Ga3InN2As2 (space group R3m, no. 160)
functional: r2SCAN
ΔE_f: -0.01 eV/atom

Ca2ThTe2S2 (space group Cmmm)
functional: PBEsol+SOC
remark: doubtful: it includes the strain energy of another functional's geometry
ΔE_f: -1.65 eV/atom

GaCsPH (space group P3m1, no. 156)
functional: PET-OMat-S (machine-learned potential)
ΔE_f: -0.34 eV/atom

PdTiSi (space group F-43m, no. 216)
functional: r2SCAN
ΔE_f: -0.71 eV/atom

RbBC (space group P63/mmc)
functional: r2SCAN
ΔE_f: 0.35 eV/atom

SnAuNiPd (space group I-4m2, no. 119)
functional: rev-vdW-DF2
ΔE_f: -0.22 eV/atom

TiHfNS (space group P6_3mc, no. 186)
functional: rev-vdW-DF2
ΔE_f: -1.81 eV/atom

AlAgBa (space group P4/nmm, no. 129)
functional: SOGGA
ΔE_f: -0.17 eV/atom

BiBaLi2P (space group I4mm, no. 107)
functional: PET-OMat-S (machine-learned potential)
ΔE_f: -0.70 eV/atom

Zn2HgCdS4 (space group P-42m, no. 111)
functional: HSE06
remark: doubtful: it includes the strain energy of another functional's geometry
ΔE_f: -0.73 eV/atom

AlCu2 (space group C2/m, no. 12)
functional: PET-MAD-S 1.6 (machine-learned potential)
ΔE_f: -0.17 eV/atom
experiment: AlCu2 (γ): formation enthalpy = -68.9 kJ/mol, or -0.238 eV/atom

CuRh2Hf (space group P4/mmm, no. 123)
functional: HSE06
ΔE_f: -0.80 eV/atom